Computed values

free-standing Hf0.5Zr0.5O2 slab (parent phase: polar orthorhombic Pca21, orientation: (100), cation layers: 3), polarization axis c, Hf/Zr/Hf/Zr plane sequence, bare slab, positive and negative faces refer to the as-cut polarization | r²SCAN+rVV10 (remark: not checked against measurements; the film left that phase as it relaxed, and what it became depends on the search) | mean QTAIM charge of the cations in cation plane 1 from the surface at the positive end of the polarization 2.59 e | mean QTAIM charge of the cations in cation plane 2 from the surface at the positive end of the polarization 2.65 e | mean QTAIM charge of the cations in cation plane 3 from the surface at the positive end of the polarization 2.59 e
a free-standing (010) film of 6 cation layers cut from polar orthorhombic (Pca21) HfO2, polar axis c, at +3% biaxial strain, bare | r²SCAN+rVV10 (remark: not checked against measurements; it may have no barrier to the lower form; only metastable) | mean Bader charge of the cations in cation layer 1, counted inward from the surface and averaged over the two faces 2.57 e | mean Bader charge of the cations in cation layer 2, counted inward from the surface and averaged over the two faces 2.65 e | mean Bader charge of the cations in cation layer 3, counted inward from the surface and averaged over the two faces 2.67 e
a free-standing (011) film of 8 cation layers cut from monoclinic (P21/c) ZrO2, with 2 × (O replaced by 2 F) on each face per 38 Å² cell | r²SCAN+rVV10 (remark: not checked against measurements) | mean Bader charge of the cations in cation layer 1, counted inward from the surface and averaged over the two faces 2.73 e | mean Bader charge of the cations in cation layer 2, counted inward from the surface and averaged over the two faces 2.69 e | mean Bader charge of the cations in cation layer 3, counted inward from the surface and averaged over the two faces 2.67 e | mean Bader charge of the cations in cation layer 4, counted inward from the surface and averaged over the two faces 2.67 e